Task: estimate the HSE06 ΔSCF on r2SCAN+rVV10 geometries result for an F atom (in C4F5; bonded to C; F-C 1.31 Å; one of 4 alike) of reacted hexafluorobutadiene (split into C4F5 (on Si) and F (on Si)) on (2×1)-reconstructed Si(100) surface with each dimer atom capped by one H (at a coverage of 0.85/nm²) (remark: not checked against measurements; other products may be lower).
Answer: F 1s BE shift from gas-phase C4F6 F bonded to C with a 1.31 Å F–C bond -1.96 eV